First-principles data

r2SCAN run on lutetium borate (space group P6₃/m) finished: net magnetic moment = 0.0 μB per atom
r2SCAN+rVV10 run on Be₂MgN₂ (space group P3̄m1) finished: net magnetic moment = 0.0 μB per atom
r2SCAN run on B1 hafnium carbide finished: net magnetic moment = 0.0 μB per atom
PBEsol run on SnBa₁₁O₁₂ (space group Cm) finished: net magnetic moment = 0.0 μB per atom
r2SCAN run on NbZr₃O (space group Pm3̄m) finished: net magnetic moment = 0.0 μB per atom
r2SCAN run on Ta3MoCo2B4 (space group Pmm2) finished: net magnetic moment = 0.0 μB per atom